diamond cubic Si (#227), Zn–Cu complex (Zn_{Si}–Cuᵢ), charge +1, spin 1, about C3v symmetry, nucleus: Si with 4 Si at 2.35 to 2.38 Å and 1 Cu at 2.55 Å, 2.35 Å from the atom with the most spin, mean of 3 alike by HSE06 (remark: the ground state is unsure; probably depends on the cell's size; the isotropic part lacks core polarization) -> isotropic hyperfine interaction with the ²⁹Si nucleus 5.44 MHz, b(²⁹Si) (A∥ = a + 2b) -1.00 MHz